Simulation summary

crystal & space group & system & theory & remark & result \\
\hline
magnesium telluride (MgTe) & F-43m, No. 216 & Li substituting for Mg (Li_Mg) & derived from HSE06, and from the study of a defect (r2SCAN+rVV10, against HSE06's band edges, with one trapped carrier's self-interaction removed) & - & energy separation between the dopant's acceptor level and the closer band edge 0.81 eV \\
Sr3Bi2Se6 & C2/m, No. 12 & elements: metals & r²SCAN & - & lowest antisite pair formation energy -0.11 eV \\
lithium thiogallate (LiGaS2) & I-42d, No. 122 & (101) surface & r2SCAN+rVV10 & - & surface energy 0.7 J m-2 \\
Y2PdGe & P21/m & (100) surface & r²SCAN & - & r²SCAN ΔE_ads(H) -0.74 eV; r²SCAN ΔE_ads(S) -3.176 eV; r2SCAN-calculated ΔΔE_ads(H − S) 2.43 eV \\
ZrAu(100) surface & P4/mmm, No. 123 & - & r2SCAN+rVV10 & - & surface energy 2.0 J m-2 \\
akimotoite (magnesium metasilicate) & - & interstitial N atom (N_i) & r²SCAN & - & lattice volume expansion due to a single nitrogen interstitial 14.3 Å³; net cell magnetic moment change ΔM for one added N atom 1 μ_B \\
Hf2Al4C5 & R-3m, No. 166 & temperature: 1600 & PET-MAD & - & thermal expansion anisotropy (α_max − α_min along the cell axes) from 300 K to 1600 K in MD with a universal potential 1.2 10⁻⁶/K \\
Y16Zn7CrS32 & P-43m & - & r2SCANh & the magnetic order is undecided & largest atomic magnetic moment 3.42 μ_B; magnetisation μ0M 0.04 T \\
Ca3In2O6 & Pbam, No. 55 & - & r²SCAN & - & enthalpy of formation -2.6 eV atom⁻¹ \\
TaBe12 & I4/mmm, No. 139 & - & r²SCAN & - & enthalpy of formation -0.2 eV atom⁻¹ \\
Cu2Te3 & C2/m, No. 12 & - & optB86b-vdW & - & ρ_calc 7.33 g/cm3; energy relative to the most stable decomposition products 34 meV atom⁻¹; density of states at the Fermi level 0.41 per eV per atom \\
rubidium uranate (Rb2UO4) & I4/mmm, No. 139 & - & r2SCAN+rVV10 & - & total magnetic moment per atom 0.0 μB per atom \\